First-principles data

compound; symmetry; method; ΔE_f [eV atom⁻¹]
monoclinic FeBa2N2; C2/m, No. 12; r2SCAN meta-GGA; -0.65
orthorhombic ZrSiTe4; Cmc21, No. 36; r²SCAN+rVV10; -0.57